Calculations on hexagonal SnLiSr in #194 ((0001) in-plane biaxial strain of +1%) with PBEsol yield a ΔE vs. the undeformed cell of 1.208 meV/atom and a ⟨σ_∥⟩ (tension positive) of 0.829 GPa.
With CHGNet 0.3.0 (machine-learned potential), we obtain for rhombohedral ZnMgO2 in #166 ((0001) in-plane biaxial strain of -1.2%) a ΔE vs. the undeformed cell of 2.574 meV/atom and a ⟨σ_∥⟩ (tension positive) of -3.495 GPa.
Calculations on rhombohedral AlGaO3 in #148 (-1% axial strain in the [11-20] direction) with PBE yield a ΔE vs. the undeformed cell of 0.928 meV/atom and a σ_uniaxial (tensile > 0) of -3.167 GPa.
Calculations on CdHgSe2 in P-4m2 (+0.5% biaxial strain in the (001) plane) with PBE yield a ΔE vs. the undeformed cell of 0.143 meV/atom and a ⟨σ_∥⟩ (tension positive) of 0.159 GPa.
Calculations on a sheet of SnHgSeTe (+2.25% biaxial strain in its plane) with PET-OMat-S (machine-learned potential) yield a ΔE vs. the undeformed cell of 5.296 meV/atom and a mean normal membrane stress (tension positive) of 0.858 N/m.
With AM05, we obtain for tetragonal TiHf2SiO8 in #119 (+1.2% axial strain in the [110] direction) a ΔE vs. the undeformed cell of 0.679 meV/atom and a σ_uniaxial (tensile > 0) of 1.828 GPa.
Calculations on rhombohedral SnPb6S7 in #148 (-3% axial strain in the [11-20] direction) with PET-OMAD-S (machine-learned potential) yield a ΔE vs. the undeformed cell of 2.999 meV/atom and a σ_uniaxial (tensile > 0) of -1.246 GPa.
With rev-vdW-DF2, we obtain for cubic Na3SbS4 (-1% axial strain in the [111] direction) (remark: doubtful: the differences between the cells may be largely numerical noise or rounding) a ΔE vs. the undeformed cell of -0.036 meV/atom and a σ_uniaxial (tensile > 0) of -0.573 GPa.